Computed values

Q: What does TASK give for K$_2$MgSiS$_4$ in I$\bar{4}$2m, No. 121?
A: The reciprocal of the direction-averaged inverse hole effective mass is 1.574 mₑ.

Q: What does r²SCAN give for intermetallic Nb$_2$Mo$_3$ in R$\bar{3}$m, No. 166 (under 2 GPa pressure)?
A: The V/N is 16.4 Å³ per atom.

Q: What does HSE06 give for TiVSi (titanium vanadium silicide) in P4/nmm, No. 129 (uniaxial strain ε = +2% along [100]) (remark: without LO-TO splitting)?
A: The ω$_{max}$(Γ) is 420 cm-1.

Task: estimate the HSE06 result for Sr2Mn2OS2F2 in I4/mmm.
Answer: V/N 17.1 Å³ per atom

Q: What does HSE06 give for ordered MgSn$_{0.5}$Si$_{0.5}$P$_2$ in I$\bar{4}$, No. 82 (remark: doubtful: it includes the strain energy of another functional's geometry)?
A: The MgSiP$_2$–MgSnP$_2$ mixing energy (I$\bar{4}$2d endmembers as reference) is 4.938 meV/atom.

Task: estimate the HSE06 result for Ga4NPAs2 in P-4m2.
Answer: calculated direct gap E$_g$,dir 0.814 eV

Task: estimate the PET-OMAD-S (machine-learned potential) result for Mg2SrS3 in P-3m1.
Answer: bulk modulus K 66 GPa

Task: estimate the HSE03 result for intermetallic AgGa$_2$Zn$_5$ in I4/mmm, No. 139 (remark: doubtful).
Answer: density of electronic states g(E) within roughly 0.2 eV on either side of the Fermi level 0.264 states/eV per atom